KBr3 (space group #166); r2SCANh; calculated electronic band gap: 3.01 eV
Hf3TiC2N2 (space group #123); HSE06 hybrid DFT; calculated electronic band gap: 0.00 eV
ZnAsP (space group #24); DFT (PBEsol); volume: 19.3 Å³ per atom
CdHg2S3 (space group #119); PET-OMAD-S (machine-learned potential); volume: 25.1 Å³ per atom